DFT results

When gaseous MoCl(NCMe)2 (name: bis(acetonitrile)chloromolybdenum) is calculated with ωB97M-V//ωB97X-D3(BJ) (remark: spin-contaminated), the C 2p character of the excess-electron orbital in the rearranged anion is 44 %, the Mo 4d character of the excess-electron orbital in the rearranged anion is 24 %, the N 2p character of the excess-electron orbital in the rearranged anion is 21 %, the H 1s character of the excess-electron orbital in the rearranged anion is 6 % and the rms radius of the added electron's orbital after rearrangement of the anion is 1.9 Å.
We ran DFT (PBEsol) on one adsorbed Ru atom on a (110)-oriented Cu substrate compressed by 1.5% along both in-plane directions (remark: the same calculation in r2SCAN+rVV10 missed its lab check on metal adatoms) and found that its adatom adsorption energy, E_ads = E(slab+atom) − E(slab) − E(atom) is -5.121 eV.
When the initial uptake of tetrakis(dimethylamido)hafnium after the inhibitor butanethiol (100 Pa; a layer with a one-molecule gap in each cell wherever it stays) on Si0.5Ge0.5(100)-(2×1), with one H on each dimer atom versus amorphous HfO2 with 6.7 OH per nm² (precursor at 10 Pa) is calculated with transition-state theory on optB88-vdW//r2SCAN+rVV10 (no better than guessing on published processes) (remark: r2SCAN+rVV10 missed its lab check on sticking probabilities; first steps on ideal surfaces, not a film's selectivity; one patch of a glass that a learned potential made; this approach missed its lab check on selectivity; uptake on H-terminated SiGe may be too low; uptake on HfO2 is rough), the log10 of the uptake rate on H-terminated SiGe over that on HfO2 (150 °C) is -0.7, the log10 of the uptake rate on H-terminated SiGe over that on HfO2 (250 °C) is -1.7 and the log10 of the uptake rate on H-terminated SiGe over that on HfO2 (350 °C) is -2.0.
When the cleavage of the Si–O bond by H₂O₂ (O–O bond retained) in water for the Si(OSiH₃)₂(OH)-OSiH₃ cluster model of SiO₂ (3 further explicit waters, etchant at 1 mol/L, associative path) is calculated with ωB97M-V/SMD//B3LYP-D4 (remark: this method missed its lab check), the gas-phase electronic contribution to ΔG‡ at 25 °C is -22.2 kJ mol⁻¹, the continuum solvation contribution to the Gibbs energy of activation at 25 °C is 41.0 kJ mol⁻¹, the ΔZPE term of the free-energy barrier ΔG‡ at 25 °C is 1.6 kJ mol⁻¹, the thermal enthalpy term in the activation free energy at 25 °C is -5.8 kJ mol⁻¹ and the −TΔS contribution to ΔG‡ at 25 °C is 70.0 kJ mol⁻¹.
We ran r2SCAN molecular dynamics on the recoil ejection of SiH2 from the surface of H-terminated Si(100)-(2×1) (one H per dimer atom) after addition of 1.7 HCl per nm² (kick along the outward normal to the group SiH2 as a whole, which has 2 Si-Si bonds to the surface and whose Si lies 1.82 Å below the highest atom, 1.18 nm² cell at 0 K) (remark: this method missed its lab check on differences between elements' cohesive energies; the threshold for a recoil of one of its atoms alone could be quite different) and found that its threshold energy for recoil ejection is 6.29 eV and its threshold recoil energy divided by the unrelaxed removal energy is 1.23.
When CaNi₂Si in No. 194 ((0001) top surface, current in that plane and perpendicular to [11-20], single crystal with fully diffuse surfaces) is calculated with r2SCAN + a Boltzmann size-effect model (remark: not checked against measurements; its bulk resistivity comes from a calculation that missed its lab check), the 295 K resistivity of a 5 nm-thick film is 11.6 uOhm cm, the 295 K resistivity of a 10 nm-thick film is 10.2 uOhm cm and the 295 K resistivity of a 20 nm-thick film is 9.29 uOhm cm.
We ran LDA on r2SCAN+rVV10 geometries on a nonpolar o-phase (Pbcn) Hf₀.₅Zr₀.₅O₂ (111) film with 5 layers of metal ions and vacuum on both sides (indexed on a 4.9 × 5.7 × 5.2 Å cell, Hf and Zr in alternate planes, with 4 H2O taken up on each face per 48 Å² cell) (remark: the same calculation in r2SCAN+rVV10 missed its lab check) and found that its E_surf (mean of both faces, relative to the crystal and free H2O at 0 K) is -0.69 J/m² and its average adsorption energy E_ads per H₂O molecule, referenced to the clean slab (negative if favourable) is -1.656 eV.
We ran PBEsol (partly with r2SCAN force constants) + T-matrix and Boltzmann transport on a Na substitutional on Si in zinc-blende CSi (neutral, 3 unpaired electrons, 1e20 defects/cm³) (remark: the same calculation in r2SCAN missed its lab check; leaves out scattering by the defect's spin or reorientation; the change in the bonds probably reaches beyond the atoms calculated; from a small supercell, whose images affect the defect strongly) and found that its average phonon-defect relaxation rate 1/τ at 2 THz, mass mismatch only is 0.0025 ns⁻¹, its average phonon-defect relaxation rate 1/τ at 3 THz, mass mismatch only is 0.013 ns⁻¹, its average phonon-defect relaxation rate 1/τ at 4 THz, mass mismatch only is 0.047 ns⁻¹, its average phonon-defect relaxation rate 1/τ at 6 THz, mass mismatch only is 0.31 ns⁻¹, its average phonon-defect relaxation rate 1/τ at 8 THz, mass mismatch only is 1.7 ns⁻¹ and its average phonon-defect relaxation rate 1/τ at 12 THz, mass mismatch only is 7.7 ns⁻¹.
When the reaction Si-H + HF → Si-F + H2 of one molecule with one Si-H bond in a-SiC:H with 42 at.% H (modeled as Si₄₀C₄₄H₆₀) (at one 1.49 Å bond picked for a low transition state, with the attacked Si bonded to H at 1.49, C at 1.85, C at 1.93 and C at 1.97 Å, and the leaving H to 1 Si) is calculated with PBE0-D3(BJ) on r2SCAN+rVV10 geometries (remark: the same calculation in r2SCAN+rVV10 missed its lab check on reaction energies; the glass is a bond-switching model), the reaction energy (relative to the gas-phase molecule and pristine glass, by-product in the gas phase, negative if exothermic) is -1.19 eV.
When the gas-phase reaction SrCp2 + HF → SrCpF + CpH is calculated with ωB97M(2)//PBE0-D3(BJ) (remark: not checked against measurements; the saddle lies below the separated products; the reactants first form a complex; the barrier from the reactants' complex may be much higher), the enthalpy of activation at 298 K (one step, relative to separated reactants) is -32.7 kJ mol⁻¹.
We ran r2SCAN+rVV10 on a vacuum-separated HfO₂ (101) slab containing 8 cation layers and constructed from the monoclinic structure (space group P21/c) (with 2 H2O taken up on each face per 41 Å² cell) (remark: not checked against measurements) and found that its layer-averaged cation Bader charge (cation layer 1 from the surface, mean of top and bottom) is 2.63 e, its layer-averaged cation Bader charge (cation layer 2 from the surface, mean of top and bottom) is 2.66 e, its layer-averaged cation Bader charge (cation layer 3 from the surface, mean of top and bottom) is 2.65 e and its layer-averaged cation Bader charge (cation layer 4 from the surface, mean of top and bottom) is 2.66 e.
We ran LAK on r2SCAN geometries on an O atom (bonded to 1 In and 2 Ga; to 2 Ga and 1 Zn without the defect; 3.61 Å from the defect) at an O vacancy holding two H (charge +2; as one H on metal and a hydroxyl; the missing O was bonded to 1 In, 1 Ga and 2 Zn; nearest metals Ga at 1.9 Å, Zn at 2.1 Å, Zn at 2.5 Å, In at 2.6 Å and Ga at 3.5 Å) in amorphous InGaZnO4 (cooled at 3 K/ps) (remark: such values missed their lab check; a learned potential made the glass; includes a lasting rearrangement of the glass) and found that its C_Q (e²qQ/h) of ¹⁷O is -0.82 MHz.